Calculated properties

When the (100) face of tetragonal Zr-Zn-Al compound Zr2ZnAl (space group I4/mmm) (4.3 Å film) is calculated with HISS, the E_vac − EF is 3.60 eV.
We ran DFT-r2SCAN on a neutral V_O center in rhombohedral Sc8C3O (space group R-3m) (48-atom cell, from the pure elements) and found that its defect formation enthalpy ΔHf is 7.02 eV.
When the (110) surface of MoRh4 (space group I4/m) (8.5 Å film) is calculated with HSE12 (remark: doubtful: it includes the strain energy of another functional's geometry), the surface energy per unit area is 2.67 J/m².
We ran DFT-HSE06 on Ir4Ni2Pd3 (space group Immm) and found that its calculated electronic band gap is 0.00 eV.
When the (110) face of cubic Hf-Rh-Ni-Sn compound HfRhNiSn (space group F-43m) (9.0 Å film) is calculated with DFT-HSE06, the DOS within ~0.2 eV of EF is 0.453 states/eV per atom.
We ran DFT-r2SCAN on a Ti_Zr center (next to 4 Au, 4 In and 4 Zr) in tetragonal Zr-Au-In compound Zr3Au2In (space group P4/mmm) (1 in 12) and found that its lattice constant a is 3.123 Å, its c-axis length is 12.38 Å, its average distance from the dopant site to its 12 nearest neighbors is 3.035 Å and its ΔV/V (per-atom volumes) is -1.111 %.
When Si substituting for Al (next to 6 Al and 6 Ta) in TiTa5Al2C4 (space group P3m1) (1 in 8) is calculated with DFT-HSE06, the DOS within ~0.4 eV of EF is 0.211 states/eV per atom.
When the (110) face of tetragonal Sc-Ag-Cu compound Sc4AgCu (space group P4/mmm) (9.1 Å film) is calculated with DFT-PBEsol, the net magnetic moment μ is 0.00 μB/atom.
We ran DFT-r2SCAN on In4Al2P3Sb2As (space group R3) and found that its formation energy is -0.31 eV atom⁻¹.
When the (110) face of tetragonal ordered ZnSe0.5Te0.5 (space group I-42d) (14.5 Å film) is calculated with WC, the calculated lowest direct band-gap energy E_dir is 1.498 eV. In the lab, bulk ZnSe0.5Te0.5 (alloy, F-43m) shows a band gap of 2.3 eV.
We ran DFT-PBEsol on a K_Sr center (3-fold site) in monoclinic Sr-Ag compound Sr2Ag (space group C2/m) (1 in 24) and found that its energy of substitution is 0.60 eV.
We ran revPBE0 on triclinic ordered Sn0.2Ge0.4Si0.4 (space group P-1) and found that its calculated widest DOS gap near the Fermi level EF is 1.458 eV and its calculated gap between the highest occupied and lowest unoccupied levels is 1.458 eV.
We ran DFT-r2SCAN on a neutral Ta_Ni center in tetragonal Ta-Ni compound Ta3Ni2 (space group I4/mmm) (25-atom cell) and found that its DOS within ~0.4 eV of EF is 0.809 states/eV per atom.
We ran DFT-HSE06 on a neutral Mg-on-Sr antisite (site 3 of 5) in Sr14CaMg (space group P4/mmm) (32-atom cell, from the pure elements) (remark: doubtful: it includes the strain energy of another functional's geometry) and found that its defect formation enthalpy ΔHf is 0.13 eV.
We ran r2SCAN+SOC on a Ba_Sr center in trigonal SrAuSi (strontium gold silicide) (space group P-3m1) (1 in 18) and found that its DOS within ~0.4 eV of EF is 0.545 states/eV per atom.
When a neutral V_W center in monoclinic NbWCrN3 (niobium tungsten chromium nitride) (space group Cm) (24-atom cell) is calculated with DFT-r2SCAN, the DOS within ~0.4 eV of EF is 0.354 states/eV per atom, the spin polarization ratio near the Fermi energy is -5.69 %, the net spin magnetisation per cell is 0.969 μB and the maximum atom-resolved spin moment is 2.635 μB.
When the (100) surface of ScBiS3 (space group P21/m) (6.1 Å film) is calculated with DFT-r2SCAN, the conduction band minimum below the vacuum level is 4.29 eV.
When a neutral N vacancy (next to 1 Ge, 2 Si and 1 Sn) in SnGe3Si2N8 (space group C2/m) (28-atom cell, from the pure elements) is calculated with DFT-HSE06 (remark: doubtful: it includes the strain energy of another functional's geometry), the defect formation enthalpy ΔHf is 2.70 eV.
We ran MVS on a neutral In vacancy (site 2 of 4) in In5Al3N8 (space group Pm) (32-atom cell) and found that its net spin magnetisation per cell is 3 μB and its maximum atom-resolved spin moment is 0.559 μB.
We ran DFT-PBEsol on a neutral V_Mo center in tetragonal Mo-Co compound MoCo3 (space group I4/mmm) (32-atom cell, Mo-rich) and found that its defect formation enthalpy ΔHf is 3.14 eV.
We ran DFT-r2SCAN on the (10-10) surface of YScPt (space group P-62m) (18.3 Å film) and found that its E_vac − EF is 2.85 eV.
When the (11-20) surface of KCaBiI6 (space group P312) (3.9 Å film) is calculated with HSE12s, the VBM depth below vacuum is 6.83 eV.
When the (11-20) face of rhombohedral NaZrS2 (sodium zirconium sulfide) (space group R-3m) (3.6 Å film) is calculated with TM, the E_vac − EF is 3.37 eV.
We ran DFT-PBEsol on the (100) face of orthorhombic Cs3AuGe4 (cesium gold germanide) (space group Pmmn) (14.2 Å film) and found that its conduction band minimum below the vacuum level is 2.01 eV.